Calculations on Cd₃NCl₂I [Pm, #6] with rVV10 yield a minimum optical phonon frequency ω_min at the Γ point (imaginary modes negative) of 22.75 cm^-1. With PBEsol, we obtain for Ga₃BN₂P₂ [P4̄m2, #115] a Debye temperature from elastic constants of 607.6 K.